{"compound": "Ru2Al3", "space_group": "#139", "system": "phosphorus diffusing interstitially", "method": "RPBE on rescaled r2SCAN geometries", "remark": "not checked against measurements", "activation energy for migration in the (001) plane neglecting zero-point energy [eV]": 1.26, "migration energy E_m within the (001) plane including r2SCAN ZPE [eV]": 1.24}
{"compound": "niobium trialuminide (NbAl3)", "space_group": "#139", "system": "helium diffusing interstitially", "method": "RPBE on rescaled r2SCAN geometries", "remark": "not checked against measurements; one hop wasn't confirmed by a DFT saddle, so a barrier may be higher", "activation energy for migration in the (001) plane neglecting zero-point energy [eV]": 0.92, "migration energy E_m within the (001) plane including r2SCAN ZPE [eV]": 0.86}
{"compound": "Ta2N", "space_group": "P-31m", "system": "Ar migration by the interstitial mechanism", "method": "PBEsol on rescaled r2SCAN geometries", "remark": "not checked against measurements; the lowest interstitial has a host atom off its site, which may take a high barrier to reach; in the undisturbed crystal it would dissolve less, bind to vacancies more strongly and perhaps move faster; the small cell strains the saddle, raising its energy", "activation energy for migration in the (001) plane neglecting zero-point energy [eV]": 0.67, "migration energy E_m within the (001) plane including r2SCAN ZPE [eV]": 0.66}
{"compound": "vanadium disilicide (VSi2)", "space_group": "#180", "system": "oxygen diffusing interstitially", "method": "r2SCAN+rVV10 on rescaled r2SCAN geometries", "remark": "not checked against measurements; a lower path may have been missed; by separate channels that join only at a higher energy", "activation energy for migration in the (001) plane neglecting zero-point energy [eV]": 0.41, "migration energy E_m within the (001) plane including r2SCAN ZPE [eV]": 0.38}
{"compound": "niobium diboride (NbB2)", "space_group": "#191", "system": "hydrogen diffusing interstitially", "method": "RPBE on rescaled r2SCAN geometries", "remark": "not checked against measurements; the real crystal is probably full of vacancies, unlike this ideal one", "activation energy for migration in the (001) plane neglecting zero-point energy [eV]": 0.37, "migration energy E_m within the (001) plane including r2SCAN ZPE [eV]": 0.35}
{"compound": "rhenium (Re)", "space_group": "#194", "system": "carbon diffusing interstitially", "method": "r2SCAN+rVV10 on rescaled r2SCAN geometries", "remark": "the same calculation in r2SCAN missed its lab check on diffusivities", "activation energy for migration in the (001) plane neglecting zero-point energy [eV]": 2.52, "migration energy E_m within the (001) plane including r2SCAN ZPE [eV]": 2.47}
{"compound": "niobium subnitride (Nb2N)", "space_group": "#162", "system": "carbon diffusing interstitially, at rest C takes a site of N and pushes that atom out", "method": "r2SCAN+rVV10 on rescaled r2SCAN geometries", "remark": "not checked against measurements; the lowest interstitial has a host atom off its site, which may take a high barrier to reach; in the undisturbed crystal it would dissolve less, bind to vacancies more strongly and perhaps move faster; reaching this path from the most stable site may cost more", "activation energy for migration in the (001) plane neglecting zero-point energy [eV]": 3.11, "migration energy E_m within the (001) plane including r2SCAN ZPE [eV]": 3.08}
{"compound": "TiAlN2", "space_group": "#141", "system": "boron diffusing interstitially, on the way B takes a site of N and pushes that atom out", "method": "r2SCAN+rVV10 on rescaled r2SCAN geometries", "remark": "not checked against measurements; by separate channels that join only at a higher energy", "activation energy for migration in the (001) plane neglecting zero-point energy [eV]": 0.69, "migration energy E_m within the (001) plane including r2SCAN ZPE [eV]": 0.64}